formula & symmetry & method & remark & formation energy [eV per atom] \\
\hline
cubic perovskite AlBiO$_{3}$ & Pm$\bar{3}$m & LDA & doubtful: it includes the strain energy of another functional's geometry & -2.41 \\
Ge2ZrSnO6 & Fm-3m & LDA & - & -1.87 \\
Pb3Zr2S7 & I4/mmm & PBEsol & - & -0.88 \\
BiTaC2 & R3m & MACE-MPA-0+D3(BJ) (machine-learned potential) & doubtful: it relaxed to a cell whose proportions differ from the given one's by over 8% & 0.69 \\